Computed values

Ga(C₅H₁₁N)Cl₃ crystal (C₅H₁₁N: SMILES C₁CCNCC₁), molecular crystal, space group P-1, 2 formula units per primitive cell
functional: rev-vdW-DF2
mass per unit volume: 1.740 g/cc
frequency of the lowest optical mode at the Γ point: 31 cm^-1